First-principles data

| compound | method | remark | result |
|---|---|---|---|
| I4/mmm In(101)/Fm$\bar{3}$m CeO$_2$(111) junction | r²SCAN+rVV10 | this method failed a lab check: work of separation | work of separation (WoS) 0.881 J/m^2 |
| C2/m NbAs$_2$(001)/P$\bar{3}$m1 CaO$_2$H$_2$(0001) junction | r²SCAN+rVV10 | this method failed a lab check: work of separation | work of separation (WoS) 0.991 J/m^2 |
| Pca2$_1$ ZrO$_2$(100)/P4$_3$2$_1$2 ZnP$_2$(001) junction | r²SCAN+rVV10 | - | work of separation (WoS) 0.886 J/m^2; minimum atom–atom distance between film and substrate 2.03 Å; interface dipole 0.0557 eV |
| Fm$\bar{3}$m NaF(100)/Fm$\bar{3}$m PbS(100) junction | r²SCAN+rVV10 | - | work of separation (WoS) 0.304 J/m^2; minimum atom–atom distance between film and substrate 3.02 Å; interface dipole -0.505 eV |
| Pnma Na2S5(001) on I4/mcm Ba3SiO5(001) | r²SCAN+rVV10 | - | work of separation (WoS) 0.895 J/m^2; minimum atom–atom distance between film and substrate 1.61 Å; interface dipole 2.25 eV |
| Fm$\bar{3}$m Ir(100)/Cmcm ZrSi$_2$(010) junction, lattice match 2 | r²SCAN+rVV10 | - | work of separation (WoS) 6.23 J/m^2; minimum atom–atom distance between film and substrate 2.42 Å; interfacial contact potential 1.59 eV |
| Pnnm Bi$_2$O$_2$S(021)/Pnma PbBr$_2$(001) junction | r²SCAN+rVV10 | - | work of separation (WoS) 0.349 J/m^2; minimum atom–atom distance between film and substrate 2.27 Å; interface dipole -0.637 eV |
| Ccce AuSn4(110) on Fm-3m MgO(100), fit 2 | r²SCAN+rVV10 | this method failed a lab check: work of separation | work of separation (WoS) 0.476 J/m^2 |